DFT results

Crystal, Method, Electron occupation of the 3d subshell per zinc atom, Occupied Zn 3d band centre relative to the VBM [eV], Electron occupation of the 4p subshell per selenium atom, Occupied Se 4p band centre relative to the VBM [eV]
4H-zinc(II) selenide, r2SCAN, 10, -6.42, 5.2, -2.49